DFT results

Compound & Symmetry & Theory & Remark & Energy of mixing from CsMgZn3As3 and CsMgZn3P3 in the Pmm2 structure [meV/atom] \\
\hline
Cs2Mg2Zn6As5P & Fmm2 & HSE06 & doubtful: it includes the strain energy of another functional's geometry & -0.192 \\
ordered CsMgZn$_{3}$As$_{0.5}$P$_{2.5}$ & Fmm2 & r2SCAN0 & doubtful: it includes the strain energy of another functional's geometry & 4.742 \\
ordered CsMgZn$_{3}$As$_{1.5}$P$_{1.5}$ & C2 & r2SCAN-L & doubtful: it includes the strain energy of another functional's geometry & 1.728 \\